SevenNet-l3i5 (machine-learned potential) run on AuAg3Mg4 in Im-3m finished: average volume per atom = 18.4 Å³ per atom